Calculated properties

## hydroxylated (101) face of α-cristobalite SiO2 with 4.9 OH nm⁻² present as single silanols, band of the symmetric N-H stretch of weakly hydrogen-bonded NH2 bonded to N (mixed with the N-H stretch of NH bonded to Mo and N; one mode per cell) at the reacting site after the step O-MoCl4* + N2H4 → O-MoCl3(NHNH2)* + HCl (earlier: MoCl5 binds at O-H and loses Cl as HCl), slab model with a cell area of 1.6 nm²
rev-vdW-DF2 results
remark: the product may have lower forms
mean length of the stretching bonds: 1.024 Å

## bare Ru(0001), band of the skeletal bend at CH bonded to two C and two Ru (mixed with the skeletal bend at CH bonded to two C and Ru; Ru-C stretch of CH bonded to two C and Ru; one mode per cell) at the reacting site before the step C5H5* → C5H4* + H* (earlier: Cp is adsorbed alone), 1.0 nm² cell
DFT-PBEsol results
remark: not checked against measurements
infrared intensity (per cell, field normal to the surface): 0.2 km/mol

## cubic Si [Fd-3m], Zr on an interstitial site at the Frank sessile partial dislocation of interstitial type, Burgers vector 1/3⟨111⟩, line along ⟨110⟩, fault plane (111), core structure: 5/7 ring, with every atom fourfold, one defect per 15.4 Å of line
HSE06 on r2SCAN geometries results
remark: the same calculation in r2SCAN missed its lab check
binding energy to the dislocation (positive if they attract, Fermi level 0.19 eV above the valence band): 1.58 eV
binding energy to the dislocation (positive if they attract, Fermi level 0.8 eV above the valence band): 1.88 eV

## C on O's site near the interface of amorphous HfO2 on amorphous InGaZnO4, 3.1 Å into the amorphous InGaZnO4 from interface 1
hybrid DFT (HSE06) results
remark: one site in one model; shallow levels aren't counted; includes a wider rearrangement of the stack
stable charge across the gap of amorphous InGaZnO4: 6 e

## monoclinic ZrO2 [P21/c], C_O–Hf_Zr, charge +4, at a 3-fold site of O, C1 symmetry, local vibrational mode: the 3rd highest of 3
DFT (r2SCAN) results
remark: its lab check passed, but had no case like this; the structure may be metastable in r2SCAN; may lie within the host's longitudinal optical band
isotope shift of the harmonic wavenumber (¹³C in place of ¹²C at the defect's C): -4.9 cm-1

## single Cl-for-O substitution in an amorphous oxide with cation composition In:Ga:Zn = 2:2:1, mean of the values at the individual sites
DD-PBE0 results
remark: a learned potential made the glass; not checked against measurements; a lower hop is often missed; one hop doesn't show how mobile it is; the sites that gave a value needn't be typical
lowest single-hop barrier (charge +1, Cl moves to another place): 1.19 eV

## a-In–Ga–Zn–O with cation ratio In:Ga:Zn = 1:1:2, O atom (neighbours Ga at 1.86 Å (which has 4 O), In at 2.07 Å (6 O), In at 2.09 Å (5 O)), quenched, defect-free, sample ID 8
r2SCAN ΔSCF results
remark: not checked against measurements; a learned potential made the glass
core-level O 1s binding-energy shift (relative to its element's mean in the defect-free film): 0.20 eV

## thermal ALD of NiSi on Ni/Si-terminated NiSi(010) (axes b < a < c) from Ni(acac)2, then SiCl4, then H2, doses: 10 Pa for 2 s then 100 Pa for 10 s then 100 Pa for 10 s, with 5 s purges, acac: acetylacetonate
a mean-field microkinetic model on rev-vdW-DF2 (worse than guessing on published processes) results
remark: this model missed its lab check; the precursor already loosens a ligand as it lands; the model has no sink for the precursor's carbon, so any that stays limits growth; saturation is unsure, as dense layers rebuild the surface; no growth of NiSi, with solid SiO2 favoured; that may be false, as this functional puts deposition too far uphill; the cycles swing, perhaps falsely, and their mean is taken
net Ni growth per cycle (400 °C): 0.11 atoms/nm²
net Si growth per cycle (400 °C): 0.11 atoms/nm²

## a-In–Ga–Zn–O with cation ratio In:Ga:Zn = 5:1:6, O atom (bonded to 4 In; 2.88 Å from the defect) at interstitial H (charge +1; as a hydroxyl; nearest metals Ga at 2.6 Å, In at 2.7 Å, In at 2.8 Å, In at 2.9 Å and Zn at 3.3 Å)
DFT (r2SCAN) results
remark: not checked against measurements; a learned potential made the glass; without the cell's charged background, about 0.2 eV higher per unit of positive charge; with the core hole its sign may differ
initial-state O 1s binding-energy shift (relative to its element's mean in the defect-free film): -0.25 eV
initial-state O 1s binding-energy shift (relative to the same atom without the defect): -0.04 eV

## CHC(CF3)O(a) → CC(CF3)O(a) + H(a) on the Rh(100) facet
rev-vdW-DF2 results
remark: not checked against measurements
reaction energy (each species adsorbed separately): 0.24 eV

## amorphous Ga2O3 (a-Ga2O3), O atom (bonded to 3 Ga at 1.81 to 2.16 Å), quenched, defect-free, sample ID 7
r2SCAN with semicore states results
remark: such values missed their lab check; a learned potential made the glass
quadrupole coupling C_Q of ¹⁷O: 5.70 MHz

## dissociation of adsorbed MoF6 into adsorbed MoF5 and F on B-precovered Mo(321) (16.2 B atoms per nm²), periodic surface cell of 1.11 square nanometres
optB88-vdW//rev-vdW-DF2 results
remark: the same calculation in rev-vdW-DF2 missed its lab check on clean surfaces' barriers; the surface itself rearranges; the search may have missed a lower arrangement of the layer; DFT didn't follow the whole path
activation barrier from the adsorbed reactant: 0.99 eV
energy of the transition state relative to the gas-phase reactant: -1.25 eV

## rearranged form of bare monoclinic HfO2(001), then modified (O replaced by 2 Br: 2.8 per nm²), recoil ejection of HfBr2 from the surface, kick along the outward normal to the group HfBr2 as a whole with ligands that it shared with its neighbours, which has 3 Hf-O and 2 Br-Hf bonds to the surface and whose Hf lies 2.47 Å below the highest atom, 1.06 nm² cell at 0 K
PBEsol on r2SCAN geometries results
remark: not checked against measurements
frozen-atom removal energy (to take neutral HfBr2 far away with every atom frozen): 14.83 eV

## the reaction Zr(CH3O)(MeCp)(CH3)* → Zr(CH3O)(CH3)* + (MeCp)* on Al-terminated D023-ZrAl3(110)
harmonic transition-state theory on r2SCAN+rVV10//rev-vdW-DF2 results
remark: the same calculation in rev-vdW-DF2 missed its lab check on barriers; the barrier may be too low, as DFT didn't follow the whole path; a much lower path may exist
log10 of the forward rate constant in s⁻¹ (200 °C): -3.0
log10 of the forward rate constant in s⁻¹ (300 °C): -0.2
log10 of the forward rate constant in s⁻¹ (400 °C): 1.8
log10 of the backward rate constant in s⁻¹ (300 °C, per site at unit coverages): 5.7

## bare Ag(111) substrate, ordered monolayer of the thiol C7H8S (R-SH → RS* + ½ H2, R = benzyl)
optB88-vdW on rev-vdW-DF2 geometries results
remark: not checked against measurements; without the metal adatoms that real thiolates bind; a small difference, which magnifies errors
reaction energy per added molecule (on going from 3.47 to 3.97 per nm², negative if favourable): -1.8 eV
reaction energy per added molecule (on going from 3.97 to 4.63 per nm², negative if favourable): -1.8 eV

## reaction SiH3CH3* → CH3* + SiH3* on Si-terminated IrSi(011) (axes b < a < c) precovered with 8.9 CH3 per nm², periodic surface cell of 1.57 square nanometres
optB88-vdW//rev-vdW-DF2 results
remark: the same calculation in rev-vdW-DF2 missed its lab check on clean surfaces' barriers; the layer has a lower arrangement that the search missed; the barrier may be too high, as the path starts above the reactants' lowest state; counts from the reactant's rearranged layer; the top may be too high, as its layer is in a higher form than the reactant's; the barrier may be too low, as DFT didn't follow the whole path
reverse activation barrier from the separately adsorbed products: 2.47 eV
energy of the transition state relative to the gas-phase reactant: 2.66 eV

## amorphous InZnO_x (In/Zn = 5/1), O atom (neighbours Zn at 1.89 Å (which has 4 O), In at 2.07 Å (5 O), In at 2.14 Å (5 O), In at 2.34 Å (4 O); 2.79 Å from the defect) at an O vacancy (charge 0; the missing O was bonded to 3 In; nearest metals In at 1.5 Å, In at 1.9 Å, In at 2.7 Å, In at 2.8 Å and Zn at 2.9 Å)
LAK with a full core hole on r2SCAN geometries results
remark: such values missed their lab check; a learned potential made the glass
shift of the onset of the O K-edge absorption (relative to the same atom without the defect): -0.22 eV
shift of the centroid of the O K-edge absorption (relative to the same atom without the defect): 0.02 eV

## hydroxylated bixbyite Y2O3(111), with 3.1 bridging OH per nm², surface Y atom (bonded to 5 O, and to S of the adsorbate; 1.5 Å below the adsorbate-free surface's top heavy atom) beside reacted EtSH (split into C2H5S (on Y) and H (on O)), coverage 0.52 per nm²
HSE06 ΔSCF on r2SCAN+rVV10 geometries results
remark: its lab check passed, but had no case like this; its calibration, in a metal, may not carry over; other products may be lower; less sure for a transition metal in a compound
core-level Y 3d5/2 binding energy (from the vacuum level of the adsorbate-free surface, calibrated to one measured line): 160.33 eV

## amorphous InGaZnO4 of low density (5.24 g/cm³), O atom (bonded to 1 In and 2 Zn; to 2 In and 1 Zn without the defect; 2.63 Å from the defect) at an O vacancy with one H 2.3 Å away (charge +1; as H on metal; the missing O was bonded to 1 In, 1 Ga and 1 Zn; the metals nearest to the vacant site are In at 2.1 Å, Zn at 2.4 Å, Ga at 3.3 Å, In at 3.5 Å and Zn at 3.7 Å)
LAK on r2SCAN geometries results
remark: such values missed their lab check; a learned potential made the glass; includes a lasting rearrangement of the glass; the sign means little, as η is near 1
quadrupole coupling C_Q of ¹⁷O: -3.96 MHz

## rock-salt MgO, Na_Mg–V_Mg, charge -1, spin 1, about C2v symmetry, nucleus: O with 6 Mg at 2.09 to 2.16 Å, 2.78 Å from the atom with the most spin, mean of 2 alike
hybrid DFT (HSE06) results
principal ¹⁷O hyperfine value (smallest in size): 1.28 MHz
principal ¹⁷O hyperfine value (middle in size): 1.31 MHz
principal ¹⁷O hyperfine value (largest in size): -16.4 MHz
core-polarization part of the isotropic ¹⁷O hyperfine coupling: 4.88 MHz

## isolated Al adatom on Cu(100) under 1.5% biaxial tensile strain
DFT-PBEsol results
remark: the same calculation in r2SCAN+rVV10 missed its lab check on metal adatoms
adsorption energy from the free atom (negative if bound): -3.873 eV

## zinc-blende AlAs [F-43m], interstitial H next to interstitial H, charge 0, nearly D2d symmetry, atom: one of the defect's two H, with 1 H as neighbours
DFT (r2SCAN) results
single-atom (Einstein) wavenumber (stiffest axis, with all other atoms held): 2818 cm-1
single-atom (Einstein) wavenumber (middle axis, with all other atoms held): 662 cm-1
single-atom (Einstein) wavenumber (softest axis, with all other atoms held): 306 cm-1

## ordered Hf0.5Zr0.5O2 [P21], Re_Hf defect, atomically ordered alloy
hybrid DFT (HSE06) results
distance from the Re atom to its nearest neighbour, O (charge +3): 1.75 Å
displacement of the Re atom from the lattice site (charge +3): 0.06 Å
distance from the Re atom to its nearest neighbour, O (charge +2): 1.82 Å
displacement of the Re atom from the lattice site (charge +2): 0.05 Å
distance from the Re atom to its nearest neighbour, O (charge +1): 1.94 Å
displacement of the Re atom from the lattice site (charge +1): 0.05 Å

## bare Ir(111) substrate, ordered monolayer of the alcohol C12H26O (R-OH → RO* + ½ H2, R = dodecyl), Γ = 5.24 molecules nm⁻², 1/cell
optB88-vdW on rev-vdW-DF2 geometries results
remark: not checked against measurements; a thicker slab probably binds a little more strongly
reaction energy per molecule (from the uncoated surface and the gas, negative if favourable): -1.31 eV

## rutile TiO2 [P42/mnm], Ru_Ti defect, charge -1, spin 1/2, about D2h symmetry, nucleus: Ti with 6 O at 1.94 to 2.01 Å, 3.57 Å from the atom with the most spin, mean of 4 alike
hybrid DFT (HSE06) results
remark: hardly checked against measurements for such a metal
principal ⁴⁷Ti hyperfine value (smallest in size): 0.49 MHz
principal ⁴⁷Ti hyperfine value (middle in size): 0.54 MHz
principal ⁴⁷Ti hyperfine value (largest in size): 0.97 MHz
core-polarization part of the isotropic ⁴⁷Ti hyperfine coupling: 0.39 MHz

## alpha-GaN, Fe_Ga–Ge_Ga, q = +1, S = 5/2, approximate Cs symmetry
DD-PBE0 on HSE06 geometries results
net spin on all the Fe atoms: 4.07 electrons
net spin on all the Ga atoms: 0.11 electrons
net spin on all the Ge atoms: 0.01 electrons
net spin on all the N atoms: 0.81 electrons

## hydroxylated α-Al2O3(0001) (15.3 bridging OH/nm²), band of the O-C stretch of CH3 bonded to O (2 modes per cell) at the reacting site after the step O-H* + SiPh(OMe)3 → O-SiPh(OMe)2* + MeOH, slab model with a cell area of 1.4 nm²
r2SCAN+rVV10 results
remark: not checked against measurements; the product may have lower forms
infrared intensity (per cell, field normal to the surface): 84 km/mol

## Nb(CH3)3Cl2 + Si2H6 → Nb(SiH3)(CH3)2Cl2 + SiH3CH3 silylation transition state in the gas phase, reaction path with 2S+1 = 1
ωB97X-D3(BJ) results
Si-C distance (forming bond): 2.25 Å
Si-C Mayer bond order (forming bond): 0.49

## wurtzite AlN [P63mc], Ga_Al–Li_Al, charge -1, spin 1/2, about Cs symmetry, nucleus: N with 3 Al at 1.82 to 1.85 Å and 1 Li at 1.95 Å, 3.31 Å from the atom with the most spin, mean of 2 alike
r2SCAN on HSE06 geometries results
net spin on the atom (in its Voronoi cell): 0.050 electrons

## tetragonal HfSiO4 [I41/amd], Sn_Hf defect, charge -1, spin 1/2, about D2d symmetry, nucleus: Hf with 8 O at 2.08 to 2.32 Å, 3.61 Å from the atom with the most spin, mean of 4 alike
PBEsol on HSE06 geometries results
remark: this charge is never the stable one
net spin on the atom (in its Voronoi cell): 0.003 electrons

## single Mg adatom at an A step (with a square microfacet) of Ti(0001)
RPBE results
remark: the same calculation in r2SCAN+rVV10 missed its lab check on metal adatoms
adsorption energy at the step's foot, from the free atom (negative if bound): -1.860 eV

## clean (110) surface of tungsten, one impact of a neutral 50 eV Ar atom, θi = 55° from the normal, impact parameters b1 = 1.28 Å and b2 = 1.59 Å (both top-layer W), Ts = 0 K, depth = 0 at the topmost host atom, negative above
r2SCAN molecular dynamics results
remark: one trajectory, not a mean
kinetic energy of the slab (at 0.8 fs): 0.00 eV
kinetic energy of the slab (at 5 fs): 0.00 eV
kinetic energy of the slab (at 9.2 fs): 0.00 eV
kinetic energy of the slab (at 13.4 fs): 0.00 eV
kinetic energy of the slab (at 17.6 fs): 0.00 eV
kinetic energy of the slab (at 21.8 fs): 0.00 eV